DFT results

ordered SrSe₀.₈Te₀.₂ (space group Immm) by PET-OMat-S+D3(BJ) (machine-learned potential) => bulk modulus 41 GPa
WOI4 (space group I4/m) by vdW-DF2 => bulk modulus 22 GPa